{"formula": "K2Co(SO4)2·6H2O Tutton's salt", "xc": "r2SCAN+U", "electrons per atom (filled shells, S 3p)": 1.2, "band centre from the valence band top (filled shells, S 3p) [eV]": -6.37, "electrons per atom (filled shells, O 2p)": 5.0, "band centre from the valence band top (filled shells, O 2p) [eV]": -3.75}
{"formula": "Ca4Rh2CuZn intermetallic", "sg": "P-6m2", "xc": "r2SCAN+rVV10", "electrons per atom (filled shells, Rh 4d)": 9.0, "band centre from the Fermi level (filled shells, Rh 4d) [eV]": -2.03, "electrons per atom (filled shells, Cu 3d)": 9.8, "band centre from the Fermi level (filled shells, Cu 3d) [eV]": -3.09, "electrons per atom (filled shells, Zn 3d)": 10, "band centre from the Fermi level (filled shells, Zn 3d) [eV]": -7.30}
{"formula": "SrPb2Sn3Te6", "sg": "C2/m", "xc": "r2SCAN+rVV10", "electrons per atom (filled shells, Pb 6s)": 1.9, "band centre from the valence band top (filled shells, Pb 6s) [eV]": -7.87, "electrons per atom (filled shells, Pb 6p)": 1.8, "electrons per atom (filled shells, Sn 5s)": 1.9, "band centre from the valence band top (filled shells, Sn 5s) [eV]": -5.91, "electrons per atom (filled shells, Sn 5p)": 1.9}
{"formula": "rubidium lead plutonium selenide Rb3PbPu3Se8", "sg": "R-3m", "xc": "r2SCAN+rVV10", "electrons per atom (filled shells, Pu 5f)": 5.1, "band centre from the Fermi level (filled shells, Pu 5f) [eV]": -1.47, "electrons per atom (filled shells, Se 4p)": 4.6, "band centre from the Fermi level (filled shells, Se 4p) [eV]": -2.17}
{"formula": "sodium barium cerium chloride Na2BaCeCl8", "sg": "P2/m", "xc": "r2SCAN+rVV10", "electrons per atom (filled shells, Ba 5p)": 6.0, "band centre from the valence band top (filled shells, Ba 5p) [eV]": -10.63, "electrons per atom (filled shells, Ce 5d)": 1.8, "electrons per atom (filled shells, Ce 4f)": 1.0, "band centre from the valence band top (filled shells, Ce 4f) [eV]": -1.58, "electrons per atom (filled shells, Cl 3p)": 5.5}
{"formula": "GeSiSe3", "sg": "C2/m", "xc": "r2SCAN+rVV10", "electrons per atom (filled shells, Ge 4s)": 1.8, "band centre from the valence band top (filled shells, Ge 4s) [eV]": -6.99, "electrons per atom (filled shells, Ge 4p)": 2.0, "electrons per atom (filled shells, Si 3p)": 2.3, "electrons per atom (filled shells, Se 4p)": 4.4, "band centre from the valence band top (filled shells, Se 4p) [eV]": -3.21}
{"formula": "C12H10Cl3NO3S", "sg": "P21/m", "xc": "r2SCAN+rVV10", "electrons per atom (filled shells, C 2p)": 2.8, "band centre from the valence band top (filled shells, C 2p) [eV]": -4.65, "electrons per atom (filled shells, H 1s)": 0.6, "band centre from the valence band top (filled shells, H 1s) [eV]": -6.20, "electrons per atom (filled shells, O 2p)": 4.9, "band centre from the valence band top (filled shells, O 2p) [eV]": -3.01}
{"formula": "Ti6GeC3", "sg": "P21/m", "xc": "DFT (r2SCAN)", "electrons per atom (filled shells, Ti 3d)": 2.8, "band centre from the Fermi level (filled shells, Ti 3d) [eV]": -2.18, "electrons per atom (filled shells, Ge 4s)": 1.5, "band centre from the Fermi level (filled shells, Ge 4s) [eV]": -8.85, "electrons per atom (filled shells, Ge 4p)": 3.2, "band centre from the Fermi level (filled shells, Ge 4p) [eV]": -2.81}
{"formula": "Ir6Zn5Sn intermetallic", "sg": "Immm", "xc": "DFT (r2SCAN)", "electrons per atom (filled shells, Ir 5d)": 8.4, "band centre from the Fermi level (filled shells, Ir 5d) [eV]": -2.45, "electrons per atom (filled shells, Zn 3d)": 10, "band centre from the Fermi level (filled shells, Zn 3d) [eV]": -6.92, "electrons per atom (filled shells, Sn 5s)": 1.3, "band centre from the Fermi level (filled shells, Sn 5s) [eV]": -9.01}
{"formula": "thallium bismuth chloride Tl3BiCl6", "sg": "P42/m", "xc": "r2SCAN+rVV10", "electrons per atom (filled shells, Cl 3p)": 5.4, "band centre from the valence band top (filled shells, Cl 3p) [eV]": -1.90}
{"formula": "lithium nickel oxide Li3Ni4O8", "sg": "C2/m", "xc": "r2SCAN+U", "electrons per atom (filled shells, Ni 3d)": 8.0, "band centre from the valence band top (filled shells, Ni 3d) [eV]": -3.94, "electrons per atom (filled shells, O 2p)": 5.0, "band centre from the valence band top (filled shells, O 2p) [eV]": -3.61}
{"formula": "rubidium zinc tin selenide Rb2ZnSnSe4", "sg": "I-42m", "xc": "r2SCAN+rVV10", "electrons per atom (filled shells, Sn 5p)": 2.1, "electrons per atom (filled shells, Se 4p)": 4.9, "band centre from the valence band top (filled shells, Se 4p) [eV]": -1.57}
{"formula": "Ca2RhPt3Sn4", "sg": "P-4m2", "xc": "DFT (r2SCAN)", "electrons per atom (filled shells, Rh 4d)": 8.5, "band centre from the Fermi level (filled shells, Rh 4d) [eV]": -2.46, "electrons per atom (filled shells, Pt 5d)": 9.1, "band centre from the Fermi level (filled shells, Pt 5d) [eV]": -3.72, "electrons per atom (filled shells, Sn 5s)": 1.5, "band centre from the Fermi level (filled shells, Sn 5s) [eV]": -8.00}
{"formula": "barium iron plutonium nitride BaFePu2N4", "sg": "Cmcm", "xc": "DFT (r2SCAN)", "electrons per atom (filled shells, Pu 5f)": 5.0, "band centre from the Fermi level (filled shells, Pu 5f) [eV]": -1.47, "electrons per atom (filled shells, N 2p)": 4.0, "band centre from the Fermi level (filled shells, N 2p) [eV]": -3.12}
{"formula": "Cs2SnH4F10", "sg": "P21/c", "xc": "DFT (r2SCAN)", "electrons per atom (filled shells, Cs 5p)": 6.0, "band centre from the valence band top (filled shells, Cs 5p) [eV]": -3.23, "electrons per atom (filled shells, Sn 5s)": 0.5, "band centre from the valence band top (filled shells, Sn 5s) [eV]": -4.92, "electrons per atom (filled shells, Sn 5p)": 0.7, "band centre from the valence band top (filled shells, Sn 5p) [eV]": -2.49}
{"formula": "Ti6FeRh intermetallic", "sg": "I4/mmm", "xc": "DFT (r2SCAN)", "electrons per atom (filled shells, Ti 3d)": 2.9, "band centre from the Fermi level (filled shells, Ti 3d) [eV]": -1.36, "electrons per atom (filled shells, Fe 3d)": 6.9, "band centre from the Fermi level (filled shells, Fe 3d) [eV]": -1.77, "electrons per atom (filled shells, Rh 4d)": 8.3, "band centre from the Fermi level (filled shells, Rh 4d) [eV]": -3.59}